DFT results

DFT-r2SCAN run on Cr2InB2 [Cmmm] finished: V/N = 10.7 Å3/atom